First-principles data

Q: What does PET-OMat-S+D3(BJ) (machine-learned potential) give for AlIrNbLi (No. 216)?
A: The shear modulus (Hill average) is 102.6 GPa, the Young's modulus (Hill average) is 259.3 GPa, the elastic constant C11 is 272.2 GPa, the elastic constant C12 is 138.4 GPa, the elastic constant C44 is 136.7 GPa and the Poisson's ratio (Hill average) is 0.264.

Q: What does MACE-MPA-0 (machine-learned potential) give for CoIrZr6 (No. 139)?
A: The shear modulus (Hill average) is 36.27 GPa, the Young's modulus (Hill average) is 98.97 GPa, the elastic constant C11 is 152.8 GPa, the elastic constant C12 is 107.1 GPa, the elastic constant C13 is 105.0 GPa and the elastic constant C33 is 153.5 GPa.

Q: What does PET-OMat-S (machine-learned potential) give for Ga2RhO6 (No. 58)?
A: The shear modulus (Hill average) is 55.32 GPa, the Young's modulus (Hill average) is 143.2 GPa, the Poisson's ratio (Hill average) is 0.294, the longitudinal speed of sound in a polycrystal is 5.808 km/s, the transverse speed of sound in a polycrystal is 3.136 km/s and the elastic Debye temperature is 467.2 K.

Q: What does r²SCAN give for ZnHg4SeTe4 (No. 8)?
A: The shear modulus (Hill average) is 15.45 GPa, the Young's modulus (Hill average) is 41.41 GPa, the Poisson's ratio (Hill average) is 0.340, the longitudinal speed of sound in a polycrystal is 2.937 km/s, the transverse speed of sound in a polycrystal is 1.444 km/s and the elastic Debye temperature is 151.0 K.